Computed values

TiTaW2 (space group Cmm2)
functional: EAM (force field)
volume: 16.8 Å³/atom

mercury titanium oxide HgTiO3 (space group Imma, No. 74)
functional: DFT (LDA)
calculated smallest direct gap: 1.388 eV

2H-SiC (space group P63mc, No. 186)
functional: DFT (LDA)
mean electron mass: 0.35 m_e
expt.: SiC (phase not stated): electron mass 0.6 m_e

intermetallic TaW3Mo2 (space group Amm2, No. 38)
functional: EAM (force field)
volume: 16.1 Å³/atom